Calculated properties

When MnPt9Sc2 (P4/mmm) is calculated with PBEsol+DMFT, the largest persistent d-electron local moment in the paramagnet is 3.948 μ_B and the instantaneous d-shell moment (maximum over sites) is 4.046 μ_B.
We ran PBEsol on AgBiSr (P4/nmm) and found that its computed bandgap energy is 0.00 eV.
We ran r2SCAN+D3(BJ)-ATM+SOC on the (100) surface plane of P3W2 (C2/m) (10.4 Å thick film) and found that its E_vac − E_F is 5.45 eV.
We ran LDA on the (10-10) surface plane of CoMo2Ni2Si4 (P-3m1) (6.5 Å thick film) (remark: doubtful: it includes the strain energy of another functional's geometry) and found that its specific surface energy is 2.17 J/m^2.
When the (100) surface plane of Cu2MnS4Si (I-42m) (10.6 Å thick film) is calculated with HSE06, the IP is 6.89 eV.
We ran PBEsol on the point defect V_Ag^{0} in AgAl3Ti2 (R-3m) (24-atom supercell, elemental reference states) and found that its formation energy is 1.20 eV.
We ran r²SCAN on a neutral N-on-C antisite in Nb2MoCN2 (P3m1) (24-atom cell, from the pure elements) and found that its formation energy is -1.10 eV.
When PdNb2S6 (C2/m) is calculated with mTASK, the DOS near E_F (about ±0.4 eV) is 0.097 states/eV per atom.